Computed values

GeSi in P21 | DFT-r2SCAN | shear modulus G 63 GPa | modulus of elasticity in tension 151 GPa
TaHf15Ge16 in Cm | DFT-r2SCAN | mean atomic volume 18.0 Å3/atom
La2Co14B in P42/mnm | DFT-r2SCAN | calculated electronic band gap 0.00 eV
Hf15Y12N28 in R-3m | r2SCAN, for its lowest face | specific surface energy 0.49 J m⁻² | Φ 5.50 eV